| Formula | Case | Functional | Remark | Result |
|---|---|---|---|---|
| two-atom system of uncharged Cu and Ag in free space | lowest electronic state found, head-on collision, by centre-of-mass energy | scalar-relativistic LDA | not checked against measurements | classical turning point at 1 eV 1.770 angstrom; classical turning point at 3 eV 1.689 angstrom; classical turning point at 10 eV 1.530 angstrom; classical turning point at 30 eV 1.328 angstrom; classical turning point at 100 eV 1.076 angstrom; classical turning point at 300 eV 0.839 angstrom |
| an isolated pair of neutral Zn and Sb atoms | lowest electronic state found, head-on collision, by centre-of-mass energy | scalar-relativistic ωB97M-V | not checked against measurements | classical turning point at 1000 eV 0.636 angstrom; classical turning point at 3000 eV 0.4573 angstrom |
| two-atom system of uncharged Ag and Ba in free space | lowest electronic state found, head-on collision, by centre-of-mass energy | scalar-relativistic ωB97M-V | not checked against measurements | classical turning point at 1000 eV 0.729 angstrom; classical turning point at 3000 eV 0.527 angstrom |
| two-atom system of uncharged Mn and Nb in free space | lowest electronic state found, head-on collision, by centre-of-mass energy | scalar-relativistic LDA | not checked against measurements | classical turning point at 1 eV 1.426 angstrom; classical turning point at 3 eV 1.391 angstrom; classical turning point at 10 eV 1.307 angstrom; classical turning point at 30 eV 1.175 angstrom; classical turning point at 100 eV 0.980 angstrom; classical turning point at 300 eV 0.791 angstrom |
| an isolated pair of neutral P and Re atoms | lowest electronic state found, head-on collision, by centre-of-mass energy | scalar-relativistic r2SCAN | not checked against measurements | classical turning point at 1000 eV 0.574 angstrom; classical turning point at 3000 eV 0.4042 angstrom |
| two-atom system of uncharged He and Zr in free space | lowest electronic state found, head-on collision, by centre-of-mass energy | scalar-relativistic PBE0 | not checked against measurements | classical turning point at 1 eV 1.651 angstrom; classical turning point at 3 eV 1.436 angstrom; classical turning point at 10 eV 1.171 angstrom; classical turning point at 30 eV 0.911 angstrom; classical turning point at 100 eV 0.641 angstrom; classical turning point at 300 eV 0.4407 angstrom |
| two-atom system of uncharged He and Ti in free space | lowest electronic state found, head-on collision, by centre-of-mass energy | scalar-relativistic ωB97M-V | not checked against measurements | classical turning point at 1 eV 1.733 angstrom; classical turning point at 3 eV 1.362 angstrom; classical turning point at 10 eV 1.076 angstrom; classical turning point at 30 eV 0.815 angstrom; classical turning point at 100 eV 0.547 angstrom; classical turning point at 300 eV 0.3667 angstrom |
| two-atom system of uncharged Mn and Bi in free space | lowest electronic state found, head-on collision, by centre-of-mass energy | scalar-relativistic ωB97M-V | not checked against measurements; lacks spin-orbit coupling, which matters here | classical turning point at 1 eV 2.134 angstrom; classical turning point at 3 eV 1.971 angstrom; classical turning point at 10 eV 1.727 angstrom; classical turning point at 30 eV 1.466 angstrom; classical turning point at 100 eV 1.169 angstrom; classical turning point at 300 eV 0.905 angstrom |
| two-atom system of uncharged V and Cu in free space | lowest electronic state found, head-on collision, by centre-of-mass energy | scalar-relativistic ωB97M-V | not checked against measurements | classical turning point at 1000 eV 0.518 angstrom; classical turning point at 3000 eV 0.3594 angstrom |
| two-atom system of uncharged Sb and Cs in free space | lowest electronic state found, head-on collision, by centre-of-mass energy | scalar-relativistic LDA | not checked against measurements | classical turning point at 1000 eV 0.744 angstrom; classical turning point at 3000 eV 0.535 angstrom |
| two-atom system of uncharged Sr and W in free space | lowest electronic state found, head-on collision, by centre-of-mass energy | scalar-relativistic LDA | not checked against measurements; lacks spin-orbit coupling, which matters here | classical turning point at 1 eV 2.017 angstrom; classical turning point at 3 eV 1.870 angstrom; classical turning point at 10 eV 1.663 angstrom; classical turning point at 30 eV 1.446 angstrom; classical turning point at 100 eV 1.176 angstrom |
| two-atom system of uncharged Rb and Re in free space | lowest electronic state found, head-on collision, by centre-of-mass energy | scalar-relativistic PBE0 | not checked against measurements | classical turning point at 300 eV 0.941 angstrom; classical turning point at 1000 eV 0.694 angstrom; classical turning point at 3000 eV 0.512 angstrom |